Within DFT-r2SCAN, tetragonal Ga2GeSe (I-42d, #122) is found to have a mean atomic volume of 23.8 A^3/atom.
Within DFT (LDA), rhombohedral ordered Zn0.75Cd0.25Se2 (R-3, #148) is found to have a mean atomic volume of 20.7 A^3/atom.
rhombohedral LaZrN2 (R-3m, #166) was studied in AM05, where its DOS within ~0.4 eV of E_F equals 0.277 states/eV per atom.
A S-for-I substitution in monoclinic MgH4O2I2 (C2/m, #12) (sublattice concentration 1/6) was studied in r2SCAN+D3(BJ), where its total spin magnetic moment of the cell equals 1 μ_B and its largest atomic spin magnetic moment equals 0.707 μ_B.
hexagonal Ti4RuAlN2 (P-6m2, #187) was studied in DFT-HSE06 (remark: doubtful: it includes the strain energy of another functional's geometry), where its ΔE_f equals -1.22 eV atom⁻¹.
A Se-for-S substitution (3-fold site) in monoclinic CoS2Cl2 (C2/m, #12) (sublattice concentration 1/12) was studied in DD-RSH-CAM, where its calculated largest E_g near the Fermi energy equals 2.002 eV and its calculated HOMO-LUMO energy gap ΔE_HL equals 2.002 eV.
A Ta-for-Sn substitution in tetragonal Ba3Sn2O7 (I4/mmm, #139) (sublattice concentration 1/4) was studied in DFT-r2SCAN, where its substitution energy E_sub equals -3.21 eV.
Within DFT-PBEsol, a neutral missing Se atom in cubic ruthenium diselenide (RuSe2) (Pa-3, #205) (supercell of 24 atoms) is found to have a calculated HOMO-LUMO energy gap ΔE_HL of 0.150 eV.
Sr substituting for Ba in Ba2CdReO6 (Fm-3m) (1 in 8) was studied in DFT-HSE06, where its total spin magnetic moment of the cell equals 4 μ_B and its largest atomic spin magnetic moment equals 0.785 μ_B.
Within HISS, triclinic LiMoS2 (P-1, #2) is found to have a calculated largest E_g near the Fermi energy of 1.771 eV and a calculated HOMO-LUMO energy gap ΔE_HL of 1.771 eV.
tetragonal HfNb2Ga2(1 0 0) (P4/mbm, #127) (film thickness 10.5 Å) was studied in DFT-PBEsol, where its surface energy per unit area equals 2.71 J/m².
MgV2Ga4 (I4/mmm) was studied in HISS, where its DOS within ~0.4 eV of E_F equals 0.360 states/eV per atom.